Calculated properties

α-AlF3(01-12) at its sixfold site, reaction Al(hfac)2* + F* + Hhfac(g) → Al(hfac)3* + HF(g) at a top Al atom (originally bonded to 6 F), 1.92 nm² cell by r2SCAN+rVV10 (remark: not checked against measurements; a state may be metastable) → ΔE_uptake of the ligand 1.50 eV
amorphous GaF3, reaction Ga(HCOO)2* + F* + HCOOH(g) → Ga(HCOO)3* + HF(g) at a top Ga atom (originally bonded to 5 F), 1.39 nm² cell by RPBE//r2SCAN+rVV10 (remark: not checked against measurements; one site of one small amorphous model) → ΔE_uptake of the ligand 0.58 eV
fluorinated monoclinic HfO2(-111), with 18.3 F per nm², reaction Hf* + NH3(g) → Hf(NH3)* at a top Hf atom (originally bonded to 6 F; already out on the surface, 6.3 Å from its lattice site), in a rebuilt form of the surface, 1.31 nm² cell by rev-vdW-DF2//r2SCAN+rVV10 (remark: not checked against measurements; the surface has many rebuilt forms, and lower ones may exist; the surface is metastable, as it has a lower form) → ΔE_uptake of the ligand -1.24 eV
NiCl2(10-14) with one added NiCl2 unit, reaction Ni* + NMe3(g) → Ni(NMe3)* at the added Ni atom (originally bonded to 4 Cl), 1.44 nm² cell by r2SCAN+rVV10 (remark: not checked against measurements) → ΔE_uptake of the ligand -2.09 eV
a-ZrF4, reaction Zr(C2H5)2* + F* + Zn(C2H5)2(g) → Zr(C2H5)3* + ZnF(C2H5)(g) at a top Zr atom (originally bonded to 6 F), 1.39 nm² supercell by HSE06-D3(BJ)//r2SCAN+rVV10 (remark: not checked against measurements; one site of one small amorphous model) → ΔE_uptake of the ligand 1.51 eV
ScF3(100) (6-fold coordinated site), reaction Sc* + NH3(g) → Sc(NH3)* at a top Sc atom (originally bonded to 6 F), 1.62 nm² supercell by HSE06-D3(BJ)//r2SCAN+rVV10 (remark: not checked against measurements; a state may be metastable) → ΔE_uptake of the ligand -1.28 eV
pristine bixbyite Y2O3(111) surface, reaction YCl3(NH3)* + NH3(g) → YCl3(NH3)2* at a top Y atom (originally bonded to 5 O), 1.94 nm² supercell by r2SCAN+rVV10 (remark: not checked against measurements; a state may be metastable) → ΔE_uptake of the ligand -0.45 eV
bare rutile-phase TiO2(110) slab, reaction Ti(SCH3)2* + CH3SH(g) → Ti(SCH3)3* + H* (on O) at a top Ti atom (originally bonded to 5 O), 1.15 nm² supercell by r2SCAN+rVV10 (remark: not checked against measurements; a state may be metastable; sensitive to the slab's thickness) → ΔE_uptake of the ligand -0.40 eV